{"compound": "reaction intermediate of Pt(CH2CHCH2)2 + BH3 → PtH(CH2CHCH2) + BH2CH2CHCH2 (ligand exchange, gas phase)", "system": "spin singlet, original and newly formed bonds coexisting", "method": "PW6B95-D3(BJ)//ωB97X-D3(BJ)", "remark": "not checked against measurements", "enthalpy at 298 K with respect to the infinitely separated reactants [kJ/mol]": -110.0}
{"compound": "amorphous SiO2 with a free OH coverage of 1.4 per nm²", "system": "reaction Si(CF3COO)3* + CF3COOH(g) → Si(CF3COO)4* + H* (on O) at a top Si atom (originally bonded to 4 O), in-plane supercell area: 1.45 nm2", "method": "r2SCAN+rVV10", "remark": "not checked against measurements; a state is an ion pair, not a neutral adsorbed molecule; a state may be metastable; another Si also takes a fifth neighbour, which the equation doesn't show; crowded by its periodic images; one patch of a glass that a learned potential made; the site is in a strained three-membered ring; the surface is metastable, as it has a lower form", "reaction energy for uptake of the ligand [eV]": -0.86}
{"compound": "clean (110) surface of GaAs", "system": "C atom (bonded to 3 H and Al; one of 2 alike) of intact adsorbed AlMe3, adsorbed at an areal density of 0.74/nm²", "method": "PBEsol ΔSCF on r2SCAN+rVV10 geometries", "remark": "not checked against measurements", "chemical shift of the carbon 1s binding energy relative to carbon bound to 3 H and Al in vapour-phase trimethylaluminium [eV]": -1.04}
{"compound": "third transition state in the aqueous cleavage of the Ge-Ge bond of Ge(GeH3)(OH)2-GeH3 (a cluster model of germanium) by water", "system": "4 further explicit waters, in pure water, associative path; at this point: H transfer", "method": "B3LYP-D4/C-PCM", "Ge-Ge bond distance (bond to the leaving group) [Å]": 4.475, "magnitude of the imaginary vibrational frequency [cm⁻¹]": 783}
{"compound": "aqueous conversion of [Ca(H2SiO4)(H2O)6] (capped octahedral, singlet, ligand bound by 1 O, protonated at O ×2) to [Ca(H3SiO4)(OH)(H2O)5] (pentagonal bipyramidal, singlet, ligand bound by 1 O, protonated at O ×3)", "system": "balanced by liquid water; ligand, in any protonation state: silicate", "method": "PBE0-D3(BJ)/SMD//B3LYP-D4 with no outer waters", "remark": "not checked against measurements", "standard ΔG at 25 °C [kJ/mol]": 0.8}
{"compound": "HF-adsorbed anatase TiO2(001) (5.5 HF/nm², initially bare)", "system": "removal of one surface atom as H2O(g), in-plane supercell area: 1.28 nm2", "method": "RPBE//r2SCAN+rVV10", "remark": "not checked against measurements; a rebuilt layer, which a real surface needn't reach; an upper bound; the starting surface has a lower form", "minimum removal energy over the sites sampled, any ligands coming from the surface [eV]": 0.42}
{"compound": "inward diffusion of B at the Ru(10-11) surface", "system": "1.5 B atoms/nm², from its most stable site on the surface to that up to 2.15 Å deep", "method": "rev-vdW-DF2 + harmonic transition-state theory", "remark": "not checked against measurements", "decadic logarithm of the 200 °C rate coefficient in s⁻¹": -6.6, "decadic logarithm of the 300 °C rate coefficient in s⁻¹": -3.1, "decadic logarithm of the 400 °C rate coefficient in s⁻¹": -0.7}
{"compound": "HfSiO4", "space_group": "I41/amd", "system": "Fe on Hf's site, net spin 7 μB at charge +1 and 6 μB at charge 0, in a metastable form at charge +1", "method": "DD-r2SCAN", "remark": "the spin is unsure", "charge-state transition level (+/0) referenced to the VBM [eV]": 1.01, "donor ionization energy (+/0) [eV]": 7.57}
{"compound": "CHF3 adsorbed on the clean Cu(100) surface", "system": "molecularly adsorbed at 0.99 per nm²", "method": "r2SCAN+rVV10", "E_def(surface) [eV]": 0.00, "deformation energy of the adsorbate [eV]": 0.00, "interaction energy of the strained adsorbate and surface in the distortion/interaction analysis [eV]": -0.25, "E_c^nl contribution to E_ads [eV]": -0.16, "change in zero-point energy upon adsorption [eV]": 0.00, "highest harmonic ν̃ of the adsorbate [cm⁻¹]": 3071}
{"compound": "GaN(10-10)-supported Fe_6 cluster (bare support)", "system": "most favorable adsorption geometry found, cluster unreacted with the surface", "method": "HSE06+D3(BJ)//r2SCAN+rVV10", "remark": "the same calculation in r2SCAN+rVV10 missed its lab check; a larger cell may hold a lower, longer shape; the flat form isn't level", "binding energy per atom relative to free atoms (positive = bound) [eV]": 2.89}
{"compound": "CH3CH2O adsorbed on Rh(111) precovered with 1.9 (EtCp) per nm²", "system": "1.57 nm² cell", "method": "RPBE//rev-vdW-DF2", "remark": "the same calculation in rev-vdW-DF2 missed its lab check on clean surfaces", "E_f [CH4(g)/H2O(g)/H2(g) reference] [eV]": 2.27}
{"compound": "trigonal tantalum hemicarbide (Ta2C)", "space_group": "P-3m1, #164", "system": "substitutional Sc impurity at the Ta site (Sc_Ta), rich limits from the elemental reference phases or the onset of spontaneous vacancy formation, neglecting secondary compound phases", "method": "PBEsol on r2SCAN geometries", "remark": "not checked against measurements", "heat of solution of bulk scandium at the Ta-rich limit [eV]": 0.60, "heat of solution of bulk scandium at the C-rich limit [eV]": -0.40}
{"compound": "β-gallium oxide", "space_group": "C2/m, #12", "system": "substitutional Ca impurity at the Ga site (Ca_Ga), charge 0, spin 1/2, on the Ga site with 6 O at a mean 2.00 Å, about C1 symmetry, nucleus: Ca with 6 O at 2.14 to 2.32 Å, part of the defect, 2.32 Å from the atom with the most spin", "method": "HSE06", "remark": "the isotropic part lacks core polarization", "isotropic ⁴³Ca hyperfine coupling a [MHz]": 2.24, "anisotropic ⁴³Ca hyperfine constant b (A∥ = a + 2b) [MHz]": -0.45}
{"compound": "one Ti adatom on the Ag(111) surface biaxially compressed by 3%", "method": "PBEsol", "remark": "not checked against measurements", "lowest hopping diffusion barrier [eV]": 0.010}
{"compound": "reaction Al(dmap)(CH3)2* → Al(dmap)(CH3)* + CH3* on Al-terminated θ-CuAl2(001) precovered with 3.3 dmap per nm²", "system": "1.83 nm² cell, dmap: 1-dimethylamino-2-propoxide", "method": "r2SCAN+rVV10//rev-vdW-DF2", "remark": "the same calculation in rev-vdW-DF2 missed its lab check on clean surfaces' barriers; the surface itself rearranges; the layer rearranges into a higher form than its reference, and a lower one may exist; it binds differently on the clean surface; the clean surface's cell may differ in width", "ΔE_TS relative to the clean surface (gas-phase reference for both) [eV]": 2.89}
{"compound": "clean (100) surface of MgO", "system": "C atom (bonded to 3 H and N; one of 4 alike) of intact adsorbed W(NtBu)2(NMe2)2, adsorbed at an areal density of 0.57/nm²", "method": "r2SCAN ΔSCF on r2SCAN+rVV10 geometries", "remark": "not checked against measurements", "C 1s core-level shift relative to C bonded to 3 H and N in gas-phase W(NtBu)2(NMe2)2 [eV]": -1.07, "initial-state part of the C 1s shift (relative to C bonded to 3 H and N in gaseous W(NtBu)2(NMe2)2) [eV]": -0.15, "final-state (screening) part of the C 1s shift (relative to C bonded to 3 H and N in gaseous W(NtBu)2(NMe2)2) [eV]": -0.92}
{"compound": "(0001) twin-boundary diffusion of the Ta vacancy in WC-type TaN", "method": "r2SCAN", "remark": "not checked against measurements", "[11-20] migration barrier [eV]": 3.79, "[-1100] migration barrier [eV]": 3.79, "lowest-direction migration energy relative to bulk [eV]": 1.73, "migration barrier in the easiest direction minus the bulk's, plus the segregation energy [eV]": 0.73}
{"compound": "CH2CHCH* + O* -> CHCHCH* + OH* on Pt (111)", "method": "harmonic transition-state theory on rev-vdW-DF2", "remark": "this method missed its lab check on barriers", "log₁₀(k_1/s⁻¹), forward step, per site with θ = 1 for each adsorbed reactant, T = 200 °C": 0.9, "log₁₀(k_1/s⁻¹), forward step, per site with θ = 1 for each adsorbed reactant, T = 300 °C": 3.1, "log₁₀(k_1/s⁻¹), forward step, per site with θ = 1 for each adsorbed reactant, T = 400 °C": 4.6, "log10(k_rev/s⁻¹) at 300 °C, per site at unit coverages": 4.2}
{"compound": "gaseous BCpMe2", "system": "name: (cyclopentadienyl)dimethylborane", "method": "binary-encounter-Bethe (BEB) theory on G0W0 levels//ωB97X-D3(BJ)", "remark": "not checked against measurements", "rate coefficient for ionization by electron impact (Maxwell–Boltzmann distribution, k_BT_e = 2 eV) [m³/s]": 6.4e-16, "rate coefficient for ionization by electron impact (Maxwell–Boltzmann distribution, k_BT_e = 3 eV) [m³/s]": 4.7e-15, "rate coefficient for ionization by electron impact (Maxwell–Boltzmann distribution, k_BT_e = 5 eV) [m³/s]": 2.9e-14, "rate coefficient for ionization by electron impact (Maxwell–Boltzmann distribution, k_BT_e = 10 eV) [m³/s]": 1.5e-13}
{"compound": "the reaction Mo(PF3)4* → Mo(PF3)3* + PF3* on Si-terminated Mo5Si3(110)", "method": "rev-vdW-DF2", "remark": "this method missed its lab check; no saddle was found on the path", "energy barrier of the proposed pathway from the adsorbed reactant [eV]": 0.76}
{"compound": "ZrBr4* + AlI2* → AlBrI2* + ZrBr3* over Al-terminated ZrAl3(110) in the D0_23 structure", "method": "optB88-vdW//rev-vdW-DF2", "remark": "this method puts whole depositions too far uphill", "Δ_rE for separately adsorbed species [eV]": 0.46}
{"compound": "ScAl7N8", "space_group": "Cm", "system": "interstitial Mn, an ordered alloy", "method": "HSE06", "remark": "a lower state may be missing; this method missed its lab check on levels", "zero-phonon line for hole capture in charge state +1 [eV]": 3.06, "E_rel (h⁺ capture at q = +1) [eV]": 0.52, "⟨ħω⟩ (h⁺ capture, initial q = +1) [meV]": 92, "lower limit of the Huang-Rhys parameter for hole capture at q = +1": 5.7, "classical activation energy for non-radiative capture of a hole by the defect with charge +1 [eV]": 3.10, "vertical emission energy for radiative hole capture by the +1 state [eV]": 2.54}
{"compound": "reaction SiH3N(CH3)2* → SiH2N(CH3)2* + H* on Si-terminated PtSi(011) (axes b < a < c) precovered with 3.8 PF3 per nm²", "system": "periodic surface cell of 1.58 square nanometres", "method": "harmonic transition-state theory on r2SCAN+rVV10//rev-vdW-DF2", "remark": "the same calculation in rev-vdW-DF2 missed its lab check on clean surfaces' barriers; the layer rearranges into a lower form than its reference; counts from the reactant's rearranged layer; may be too fast, as any rise to the separated fragments isn't counted", "log10 of the rate constant of the forward reaction in s⁻¹ at 200 °C": 4.1, "log10 of the rate constant of the forward reaction in s⁻¹ at 300 °C": 5.5, "log10 of the rate constant of the forward reaction in s⁻¹ at 400 °C": 6.5}
{"compound": "Si-C bond cleavage of the SiF3-CH2NH2 cluster by molecular HF in aqueous solution (pristine or plasma-exposed low-k film model)", "system": "microsolvated by 3 extra waters, 1 mol/L etchant, associative route", "method": "r2SCAN-D4/SMD//B3LYP-D4", "remark": "this method missed its lab check", "complexation free energy at 25 °C (reactant complex minus separated reactants) [kJ/mol]": -8.5, "first transition-state free energy with respect to infinitely separated reactants (silicon–oxygen bond formation and hydrogen transfer, 25 °C) [kJ/mol]": 10.8, "free energy of intermediate 1 (adduct) at 25 °C with respect to the separated reactants [kJ/mol]": -57.7, "free energy of the second transition state (Si-F bond formation with 3 hydrogen transfers) with respect to the isolated reactants at 25 °C [kJ/mol]": -20.3, "G(INT2, adduct) − G(separated reactants) at 25 °C [kJ/mol]": -59.0, "Gibbs energy of the third transition state relative to the separated reactants (Si-C breaking and H transfer, 25 °C) [kJ/mol]": 33.6}